Simulation summary

Within r2SCAN meta-GGA, N4 Ru3 W1 [Pmm2, No. 25] is found to have a volume of 10.2 Å^3/atom.
Au1 I4 Rb5 [I4/mmm, No. 139] (cell parameters taken from Cs₅AuI₄) was studied in r²SCAN+D3(BJ), where its wavenumber of the lowest-lying optical phonon at the Brillouin zone centre (negative if imaginary) equals 15.25 cm⁻¹, its ε∞ (isotropic average) equals 2.612, its mean long-wavelength refractive index equals 1.616 and its optical anisotropy Δn (ne − no) equals -0.004.